polar Pca2_1 Hf0.5Zr0.5O2(001) slab between the (110) faces of two tungsten electrodes shorted together, 8 cation planes thick, ordered alloy, bcc W strained to fit the film, abrupt single-domain model, polarization counted from cubic fluorite, with 1/6 O removed for each outermost cation at its top interface, polarized toward the top interface, planes counted from the interface that the polarization points away from by r²SCAN+rVV10 (remark: not checked against measurements) => g(EF) for cation layer 7 0.011 per eV per cation, g(EF) for cation layer 8 0.24 per eV per cation
4-cation-layer unsupported (101) slab of anatase TiO2 (space group I41/amd), 2×1 surface unit cell, area 39 Å², HF adsorbed on both sides, 4 on each by PBEsol on r²SCAN+rVV10 geometries (remark: not checked against measurements) => surface energy σ (mean of both faces, relative to the crystal and free HF at 0 K) -1.12 J m-2, integral adsorption energy per HF, starting from the uncovered film (negative for exothermic uptake) -1.028 eV
the reaction cyclo[C(C(CH)(CH3))CHCHC(CH3)CHCH]* → cyclo[C(C(C)(CH3))CHCHC(CH3)CHCH]* + H* on Ru(0001) by harmonic transition-state theory on rev-vdW-DF2 (remark: this method missed its lab check on barriers) => log10 of the forward rate constant in s⁻¹ at 200 °C 10.3, log10 of the forward rate constant in s⁻¹ at 300 °C 10.9, log10 of the forward rate constant in s⁻¹ at 400 °C 11.2, log10 of the reverse rate coefficient in s⁻¹ per surface site at 300 °C, for unit coverages of the reacting species 8.0
neutral He atom interacting with a neutral Tl atom in vacuum, lowest electronic state found, relative to the separated-atom limit by scalar-relativistic LDA (remark: not checked against measurements) => energy relative to the separated atoms at R = 0.35 Å 748.8 eV, energy relative to the separated atoms at R = 0.4 Å 530.3 eV, energy relative to the separated atoms at R = 0.45 Å 383.4 eV, energy relative to the separated atoms at R = 0.5 Å 282.7 eV
diamond cubic Si (Fd-3m), interstitial Si, charge +1, spin 1/2, about C3v symmetry, nucleus: Si with 4 Si at 2.35 to 2.36 Å, 5.68 Å from the atom with the most spin, mean of 3 alike by HSE06 (remark: this charge is never the stable one; the isotropic part lacks core polarization) => isotropic ²⁹Si hyperfine parameter A_iso -18.0 MHz, axial spin-dipolar term b of the ²⁹Si A-tensor (A∥ = a_iso + 2b) -0.16 MHz
clean (010)-oriented β-Ga2O3 slab, ligand transfer O* + MoF6 → O-MoF5* + F*, which hands F to a top Ga atom (originally bonded to 3 O), surface unit cell of 1.37 nm² by r²SCAN+rVV10 (remark: a surface atom is also pulled from its site; the surface is metastable, as it has a lower form) => ZPVE correction to the activation barrier from the adsorbed state -0.02 eV, change in zero-point energy on adsorption, before reaction 0.07 eV
initially bare W(110), after adsorbing 7.1 O per nm², removal of one surface atom as W(g), 0.85 nm² cell by RPBE//r²SCAN+rVV10 (remark: not checked against measurements; an upper bound) => lowest-energy removal cost among the sites examined, any ligands taken off the surface 8.68 eV
[As(H2PO4)(OH)2]⁰(aq), trigonal pyramidal, singlet, ligand bound by 1 phosphoryl O, protonated at phosphoryl O ×2; ligand, in any protonation state: phosphate by ωB97M-V/SMD//B3LYP-D4 with no outer waters => Wiberg bond order from As to the ligand's phosphoryl O 0.65, Wiberg bond order of the As–hydroxide bond 0.82
glassy InGaZnO4, In atom (neighbours O at 2.06, 2.09, 2.11 and 2.17 Å; nearest metal Zn at 2.98 Å; 2.07 Å from the defect) at an O vacancy (charge +1; the missing O was bonded to 3 In and 1 Ga; nearest metals In at 2.1 Å, In at 2.2 Å, In at 2.3 Å, Ga at 2.3 Å and Ga at 3.3 Å) by HSE06 on r²SCAN geometries (remark: a learned potential made the glass; it may ionize in a larger cell; this form is never the stable one in HSE06) => s-projected atomic spin population (PAW sphere) 0.032 electrons, atomic p spin population (PAW sphere) 0.025 electrons, d contribution to the atomic spin moment inside the PAW sphere 0.010 electrons
Σ39 (752)[-111] symmetric tilt grain boundary in bcc Mo by r2SCAN => minimum Mo-Mo internuclear distance 2.42 Å
loss of one H atom from adsorbed CH2NH2 to the Rh(111) surface, leaving CHNH2* and H* by harmonic transition-state theory on optB88-vdW//rev-vdW-DF2 (remark: the same calculation in rev-vdW-DF2 missed its lab check on barriers) => log10 of the forward rate constant in s⁻¹ at 200 °C 7.7, log10 of the forward rate constant in s⁻¹ at 300 °C 8.5, log10 of the forward rate constant in s⁻¹ at 400 °C 9.2, log10 of the reverse rate coefficient in s⁻¹ per surface site at 300 °C, for unit coverages of the reacting species 7.7
a-SiO2 (4.1 OH/nm²), reaction [C7H17NO2Si]H* + MoO2Cl2 → [C7H17NO2Si]MoO2Cl* + HCl at a full inhibitor layer of (3-aminopropyl)triethoxysilane (bound by APTES + H* → SiC7H18NO2* + C2H6O; 1.4 per nm²), 1.45 nm² surface unit cell by r²SCAN+rVV10 (remark: not checked against measurements; one patch of a glass that a learned potential made; the slab has a lower form) => apparent barrier (transition state vs. separated reactants) 0.36 eV, reaction barrier from the adsorbed state 1.36 eV, E(adsorbed products) − E(separated reactants) -0.06 eV, reaction energy to the fully separated products, referenced to the separated reactants 0.35 eV
gas-phase dissociative ionization e⁻ + Mo(C4H6)(CO) → Mo(CO) + 1,3-C4H6⁺ + 2 e⁻, ligand: butadiene by PBE0-D3(BJ)//ωB97X-D3(BJ) (remark: not checked against measurements) => 0 K thermochemical limit for the reaction 11.53 eV
gaseous ZrF4, 10 Pa in 100 Pa N2 by r²SCAN-D4//PBE0-D3(BJ) (remark: not checked against measurements) => log10 of the fraction of formula units in monomeric form at equilibrium at 100 °C -1.0, log10 of the fraction of formula units in monomeric form at equilibrium at 200 °C 0.0, log10 of the fraction of formula units in monomeric form at equilibrium at 300 °C 0.0, log10 of the fraction of formula units in monomeric form at equilibrium at 400 °C 0.0
3-layer stack of MoSi2N4 in AbBcBbA BcCaCcB CbBaBbC stacking, sites labeled bottom to top, uppercase for anions and lowercase for cations by HSE06 on r²SCAN+rVV10 geometries (remark: not checked against measurements) => average electrostatic potential at the atoms of layer 2 relative to those of layer 1 (layers numbered from the bottom) 129.1 mV, average electrostatic potential at the atoms of layer 3 relative to those of layer 2 (layers numbered from the bottom) -2.1 mV
gaseous BHCl2, name: dichloroborane by ωB97M-V without VV10//ωB97X-D3(BJ) => total dipole moment 0.48 D